Computed values

AuCu2 (space group P-3m1) by PET-OMat-S (machine-learned potential) -> atomic volume 14.2 Å³/atom